Relaxed structures from a DFT study of the gas-phase oxidative addition Ni(CO)3 + H2S → NiH(SH)(CO)3

They can include metastable forms and fragments. Learned potentials proposed many of the starting structures.

A free molecule (3 C, 2 H, 1 Ni, 3 O and 1 S atoms, singlet), relaxed in ωB97X-D3(BJ):
10
pbc="F F F"
Ni 0.051 0.245 -0.136
C -0.926 1.739 0.378
O -1.517 2.654 0.683
C -0.56 -0.753 -1.564
O -0.957 -1.395 -2.406
C 1.714 -0.017 0.622
O 2.711 -0.207 1.122
H 0.71 1.102 -1.109
S -0.943 -1.12 1.357
H -0.283 -2.248 1.053

The reactants' complex (3 C, 2 H, 1 Ni, 3 O and 1 S atoms, singlet), relaxed in ωB97X-D3(BJ):
10
pbc="F F F"
Ni -0.042 0.32 -0.213
C 0.733 0.293 -1.855
O 1.217 0.328 -2.887
C 1.032 1.06 1.056
O 1.703 1.551 1.837
C -1.696 1.068 -0.253
O -2.713 1.583 -0.296
S -0.379 -1.904 0.356
H -0.699 -1.897 1.66
H 0.845 -2.402 0.595

The reactants' complex (3 C, 2 H, 1 Ni, 3 O and 1 S atoms, singlet), relaxed in ωB97X-D3(BJ):
10
pbc="F F F"
Ni -0.274 -0.265 0.061
C -0.066 -1.649 -1.094
O 0.041 -2.548 -1.788
C 0.57 -0.547 1.646
O 1.081 -0.746 2.647
C -2.022 0.193 0.269
O -3.127 0.431 0.421
S 0.714 1.569 -0.96
H 1.112 2.374 0.038
H 1.971 1.188 -1.239
